crystal & system & method & remark & shortest Al-F bond distance [Å] & length of the longest aluminum–fluorine bond [Å] & shortest Al-O bond distance [Å] & length of the longest aluminum–oxygen bond [Å] \\
\hline
a-Al2O3 (7.2 F/nm²) & surface Al atom (bonded to 2 F and 3 O; 1.5 Å below the surface's top heavy atom) & r2SCAN+rVV10 & one small patch, and a learned potential made the glass; the surface is metastable, as it has a lower form & 1.66 & 2.03 & 1.79 & 1.95 \\